Simulation summary

## Zn2MnTa2O8 [C2/c]
r2SCAN results
bulk modulus B0: 145 GPa

## α-bismuth tetratitanate
r2SCAN results
bulk modulus B0: 125 GPa